At the RPBE on r²SCAN geometries level, vacancy-mediated manganese diffusion in RuTi (Pm-3m) (Ru-substitutional, in a pair with V_Ru, rich limits at Δμ_i = 0 or zero vacancy formation energy, whichever is reached first, without other compounds) (remark: the same calculation in r2SCAN missed its lab check; an upper bound; diffusion in real samples may be far faster) shows an activation energy of diffusion with equilibrium vacancies, Ru-rich of 6.44 eV and an activation energy of diffusion with equilibrium vacancies, Ti-rich of 4.95 eV. At the r2SCAN level, As on O's site in wurtzite ZnO (P63mc) (net spin 1 μB at charge +2 and 2 μB at charge +1, in a metastable form at charge +2) (remark: one charge is never the lowest (negative U); one charge would lose its carrier to a band; this method missed its lab check) shows an ε(+2/+1) − E_v of -0.28 eV and an E_c − ε(+2/+1) of 1.53 eV. At the r²SCAN+rVV10 level, the reaction La-O-H* + Zr(NMe2)4 → La-O-Zr(NMe2)3* + HNMe2 (next cycle's ligand exchange; following O-H* + LaCp3 → O-La(C5H5)2* + CpH and then O-La(C5H5)2* + H2O → O-La(C5H5)(OH)* + CpH and then O-La(C5H5)(OH)* + H2O → O-La(OH)2* + CpH; the grafted La is bonded to two O and two OH of the surface) on α-cristobalite SiO₂(101) at a hydroxyl coverage of 4.9 nm⁻² (one OH per silanol Si) (periodic cell with a 1.63 nm² cross section) (remark: this method missed its lab check on barriers; a barrierless path may exist; a lower path may exist; other bonds change too; the starting surface has a lower form) shows an E_act (adsorbed reactants → TS) of 0.93 eV. At the B3LYP-D4/C-PCM level, the second transition state in the aqueous cleavage of the Si-Si bond of SiH(SiH₃)₂-SiH₃ (a cluster model of silicon) by OH⁻ (2 further explicit waters, etchant at 1 mol/L, associative path; at this point: Si-Si breaks) shows an internuclear distance of the scissile Si–Si bond to the leaving group of 2.793 Å and an unsigned wavenumber of the imaginary mode of 61 cm-1. At the r2SCAN level, an O atom (bonded to 1 In and 2 Ga at 1.83 to 2.24 Å) in amorphous mixed oxide of indium, gallium and zinc in the atomic proportions 1:2:1 (defect-free quenched configuration #8) (remark: such values missed their lab check; a learned potential made the glass) shows a ¹⁷O quadrupolar coupling constant C_Q of 5.40 MHz and a quadrupole asymmetry parameter η of 0.87. According to PBE0-D3(BJ) on r²SCAN+rVV10 geometries, the reaction Hf-O + H2O → Hf-OH + H-O of one molecule with one Hf-O bond in vitreous La₂Hf₂O₇ (one representative bond, r = 2.27 Å, attacked atom Hf (neighbors O ×6), leaving atom O (neighbors Hf ×2, La ×2, angles to the bond 90°/97°/171°)) (remark: a learned potential made the glass; the molecule falls apart with no barrier) has a calculated E_g(Γ) of the product cell of 6.22 eV. At the r²SCAN+rVV10 level, the etch step (*N)2(*NH)GaBr → the surface without it + GaBr(g) (GaBr leaving; once the site has reacted with 1 HBr) on clean (10-10) facet of GaN (periodic slab with a lateral area of 0.99 nm²) (remark: not checked against measurements; a higher saddle may lie on the way; a spin crossing wasn't calculated; it's only for a move to another site; the saddle covers only part of the step; the saddle may be that of another motion) shows a forward barrier height ΔE‡ of 3.58 eV, a reverse activation barrier with respect to the adsorbed final state of 0.10 eV and an effective barrier (largest energy rise from an earlier to a later state along the pathway, including desorption) of 6.65 eV. According to r²SCAN+rVV10, the reaction LaH* + Cl* + H2(g) → LaH2* + HCl(g) at a top La atom (originally bonded to 8 Cl) on LaCl₃(10-10) (lateral cell area of 1.96 nm²) (remark: not checked against measurements) has an energy of reaction for ligand uptake of 2.31 eV. According to HSE06, iridium incorporated on the aluminum sublattice in Al₇GaN₈ (Cm) (chemically ordered alloy, 4b position with a first shell of 4 N at a mean radius of 1.89 Å, each μ fixed at its elemental-phase value) (remark: a hybrid suits this metal reservoir poorly; not checked against measurements) has a midgap formation energy of 7.47 eV, a q minimizing the formation energy E_f(q) at E_F = E_g/2 above the VBM of 0.00 e, an E_f(q = +2, E_F = E_VBM) of 3.79 eV, an E_f(q = +1, E_F = E_VBM) of 5.29 eV, an E_f(q = 0, E_F = E_VBM) of 7.47 eV and an E_f(q = -1, E_F = E_VBM) of 10.65 eV. According to HISS, an O dangling bond (backed by one Ge) near the interface of GeO₂ on Ge(110) (1.8 Å into the amorphous GeO2 from interface 1, total charge 0, reaction: O-H → bare O + H in a nearby bond) (remark: one path at one site in one model; not checked against measurements) has an activation energy of the forward reaction of 3.34 eV. According to r²SCAN+rVV10, a loss peak (mostly the N-H stretch of hydrogen-bonded NH bonded to two Si; the lower in wavenumber of 2 such) in the infrared difference spectrum (after less before, reacting groups only, field normal to the surface, 20 cm-1 line width) of the step N-H* + N-Hf(NH2)3* → (N)2Hf(NH2)2* + NH3 (earlier: HfCl4 binds at N-H and loses Cl as HCl, then NH3 replaces the grafted group's Cl with NH2, releasing HCl (three times)) on β-Si3N4(0001) with 6.0 NH2 and 6.0 NH per nm² (1.5 nm² cell) (remark: such values missed their lab check in r2SCAN+rVV10; the product may have lower forms) has a harm. freq. of 3126 cm-1. At the DD-PBE0 on HSE06 geometries level, platinum incorporated on the aluminum sublattice in AlN (charge +1, spin 1, about C3v symmetry, nucleus: Al with 4 N at 1.87 to 1.91 Å, 2.99 Å from the atom with the most spin, mean of 3 alike) (remark: the isotropic part lacks core polarization) shows an a_iso(²⁷Al) of -4.14 MHz and a b(²⁷Al) = (A_∥ − A_iso)/2 of 0.41 MHz. According to r²SCAN on r²SCAN+rVV10 geometries, an O atom (bonded to C) of intact adsorbed CO on pristine GaAs (110) facet (areal coverage of 0.74 per square nanometer) has an O Bader charge (ground state) of -1.10 e. At the rev-vdW-DF2 level, dmbd adsorbed on Al/Ru-terminated RuAl(110) (dmbd: 2,3-dimethylbutadiene) shows a nearest-neighbour C_ads–Ru_surf distance of 2.23 Å and a longest carbon-carbon bond length in the adsorbate of 1.52 Å. According to rev-vdW-DF2, dissociation of adsorbed SiH₃N(CH₃)₂ into adsorbed N(CH₃)₂ and SiH₃ on the Si-terminated (112) surface of tetragonal MoSi₂ carrying 14.5 F atoms per nm² (simulation cell of 1.24 nm² in the surface plane) (remark: the layer has a lower arrangement that the search missed; the barrier may be too high, as the path starts above the reactants' lowest state; the surface itself rearranges; the layer rearranges into a higher form than its reference, and a lower one may exist; may include a further rebuilding of the surface) has a breaking N-Si bond distance at the TS of 2.44 Å, an abs(ν_imag) at the TS, rigid slab of 243 cm-1, a net Bader charge of the adsorbate at the transition state of -0.13 e and a ΔE_ZPE‡ for the forward reaction of 0.05 eV. At the RPBE on rescaled r²SCAN geometries level, a substrate-free layer, 2.97 nm thick, parallel to the (110) plane of AlOs (Pm-3m) (at 300 K, for charge transport in the [001] direction in a slab of 14 atomic planes) (remark: not checked against measurements) shows a ballistic conductance divided by width (G_b/W) of 44.3 G₀/nm, a ballistic conductance normalised to cross-sectional area of 1.14 ×10¹⁵ S/m², a Sharvin conductance per unit area relative to the bulk value of 0.929 and a bulk-normalized conductivity (CRTA, same τ as bulk) of 0.764. At the r²SCAN+rVV10 level, the band of the rock of NH2 bonded to two Hf (2 modes per cell) at the reacting site after the step N-H* + HfCl4 → N-HfCl3* + HCl on monoclinic HfO₂(001) after amination, bearing bridging NH₂ at 3.8 nm⁻² and bridging OH at 3.8 nm⁻² (lateral cell size 1.1 nm²) (remark: not checked against measurements; the product may have lower forms; less sure, as it couples to atoms that were held) shows an infrared band strength per cell for out-of-plane polarisation of 0.2 km/mol. At the r²SCAN + T-matrix and Boltzmann transport level, sulfur incorporated on the oxygen sublattice in beta-Ga₂O₃ (C2/m) (3-coordinated O site (2 octahedral Ga neighbours), q = +2, off-center S, phonon–free-carrier scattering excluded, N_defect = 1×10²⁰ cm⁻³, axis setting b < c < a) (remark: this method missed its lab check on dopants that give free carriers; the defect's scattering is probably a little low) shows an a-axis phonon thermal conductivity at 300 K of 11.9 W/m·K, a κ_ph (∥ b, T = 300 K) of 17.1 W/m·K and a lattice thermal conductivity κ_L along c* at 300 K of 15.1 W/m·K. At the r²SCAN+rVV10 level, the etch step *Al + *OH + HF(g) + NH3(g) → *Al-F + H2O(g) + NH3(g) (HF turning OH into H2O, with NH3 as the proton's relay) on hydroxyl-covered α-phase Al₂O₃(1-102), terminal OH 4.1 nm⁻², bridging OH 4.1 nm⁻² (periodic slab with a lateral area of 1.22 nm²) (remark: not checked against measurements; a better way to the gas may need less) shows a total desorption energy of the two gaseous products of 2.76 eV. According to HSE06 ΔSCF on r²SCAN+rVV10 geometries, a surface O atom (bonded to H, and to Zr of the adsorbate; donating an H bond to Cl; level with the adsorbate-free surface's top heavy atom) beside reacted ZrCl4 (split into Cl3HOZr (with OH from the slab, on O) and Cl (on Ge)) on Ge(100)-(2×1), with one OH and one H on each dimer, and every OH on the same side of the row (coverage 0.78 per nm²) (remark: its lab check passed, but had no case like this; other products may be lower) has an O 1s binding energy (referenced to the vacuum level of the adsorbate-free surface, calibrated to one measured line) of 535.99 eV. At the DD-PBE0 on HSE06 geometries level, a selenium–platinum defect pair (Se_Si–Pt_Si) in Si (charge +1, spin 1/2, about C1 symmetry, nucleus: Pt with 3 Si at 2.32 to 2.34 Å and 1 Se at 2.52 Å, part of the defect and with the most spin) (remark: transition-metal guests' couplings missed their lab check; sensitive to the k-mesh; much of the isotropic part may be the PAW potential's error; rough, as it's sensitive to the k-mesh; the orbital term is left out, and may be large) shows an isotropic hfcc for ¹⁹⁵Pt of -210 MHz. At the r²SCAN+rVV10 level, the removal of one surface atom as TiBr4(g) on anatase TiO₂(001) after O-to-Br exchange of 7.0 O atoms/nm² (2 Br per O removed), starting from the clean surface (lateral cell area of 1.28 nm²) (remark: not checked against measurements; a rebuilt layer, which a real surface needn't reach; an upper bound; the starting surface has a lower form) shows a removal energy at the easiest site found, with any ligands taken from the surface of 0.02 eV. At the HSE06-D3(BJ) on r²SCAN+rVV10 geometries level, one O atom on free-standing graphene with a four-atom hole (one C and its three neighbours) whose 6 rim atoms each carry one H (remark: r2SCAN+rVV10 missed the one such barrier measured; partly strain, at r2SCAN+rVV10's lattice constant) shows an E_TS for permeation (relative to the free atom) of -1.45 eV, an energy at the through-sheet transition state with respect to half an O₂ molecule of 1.22 eV and a transition-state energy for passing through, relative to an adatom on the pristine sheet of 0.15 eV. At the r²SCAN with HSE06 band edges level, scandium incorporated on the silicon sublattice in CN₄Si₂ (Aea2) (for atomic reservoirs at Δμ(Sc) = -4.75 eV and Δμ(Si) = -2.98 eV, zero being the pure element) (remark: the host itself is unstable; the chemical potentials are unsure; not converged with the cell's size; the defect may not keep this charge in a larger cell; not checked against measurements) shows an E_f(q = -2, E_F = E_VBM) of 10.67 eV.